Q: What does GGA-PBEsol give for In2Ga2PSb3 (P3m1)?
A: The formation energy from the elements is -0.1 eV atom⁻¹.

Q: What does PET-OMAD-S (machine-learned potential) give for SrLaN4 (C2)?
A: The formation energy from the elements is -0.7 eV atom⁻¹.

Task: estimate the mBEEF result for Ba3Sr5Sn16 (Pm) (remark: doubtful: it includes the strain energy of another functional's geometry).
Answer: formation energy from the elements -0.5 eV atom⁻¹

Task: estimate the r²SCAN result for BeCd2Hg2Te5 (P1).
Answer: formation energy from the elements -0.4 eV atom⁻¹

Task: estimate the GGA-PBEsol result for CsLiAg2Te2 (P-3m1).
Answer: formation energy from the elements -0.6 eV atom⁻¹

Task: estimate the PET-OMAD-S (machine-learned potential) result for Ti2TaAu (Ama2).
Answer: formation energy from the elements -0.3 eV atom⁻¹

Task: estimate the MS2 result for Al3GaP2Bi2 (C2) (remark: doubtful: it includes the strain energy of another functional's geometry).
Answer: formation energy from the elements -0.3 eV atom⁻¹

Task: estimate the HSE result for NaAuF2 (P63/mmc) (remark: doubtful: it includes the strain energy of another functional's geometry).
Answer: formation energy from the elements -1.5 eV atom⁻¹

Q: What does GGA-PBEsol give for Y2Cu3Si (R-3m)?
A: The formation energy from the elements is -0.4 eV atom⁻¹.

Q: What does r2SCAN+D3(BJ) give for La3YO8 (Cm)?
A: The formation energy from the elements is -3.2 eV atom⁻¹.

Q: What does r2SCAN+D3(BJ)-ATM give for CaBi2SnO6 (R3) (remark: doubtful: it includes the strain energy of another functional's geometry)?
A: The formation energy from the elements is -1.9 eV atom⁻¹.

Q: What does r2SCAN+D3(BJ) give for TiSnS2Te2 (P3m1)?
A: The formation energy from the elements is -0.7 eV atom⁻¹.

Q: What does r²SCAN give for ScRuGa5 (P4/mmm)?
A: The formation energy from the elements is -0.5 eV atom⁻¹.

Q: What does MS2 give for TiNbSb (I4/mmm) (remark: doubtful: it includes the strain energy of another functional's geometry)?
A: The formation energy from the elements is -0.5 eV atom⁻¹.

Q: What does GGA-PBEsol give for SrPtAl (P-62m)?
A: The formation energy from the elements is -0.7 eV atom⁻¹.

Task: estimate the HSE result for ScNbAl4 (F-43m).
Answer: formation energy from the elements -0.5 eV atom⁻¹

Task: estimate the PET-OMat-S (machine-learned potential) result for Nb3Se2 (R-3m).
Answer: formation energy from the elements -0.2 eV atom⁻¹

Task: estimate the N12 result for Pb4CdSnSe6 (P-3m1).
Answer: formation energy from the elements -0.4 eV atom⁻¹

Task: estimate the PET-MAD-S 1.6 (machine-learned potential) result for TiZn (P4/mmm).
Answer: formation energy from the elements -0.2 eV atom⁻¹

Task: estimate the LDA result for In2B3As4Sb (Cm).
Answer: formation energy from the elements 0.2 eV atom⁻¹

Q: What does PET-OMat-S (machine-learned potential) give for Al2AsSb (R3m)?
A: The formation energy from the elements is -0.3 eV atom⁻¹.

Q: What does SevenNet-0 (machine-learned potential) give for NiZnAl (Pmmm) (remark: doubtful: it relaxed to a cell whose proportions differ from the given one's by over 8%)?
A: The formation energy from the elements is -0.4 eV atom⁻¹.

Q: What does r²SCAN give for Rb2TaF4 (Fmmm)?
A: The formation energy from the elements is -2.3 eV atom⁻¹.

Q: What does GGA-PBEsol give for Zn2Cd2SeS3 (P1)?
A: The formation energy from the elements is -0.6 eV atom⁻¹.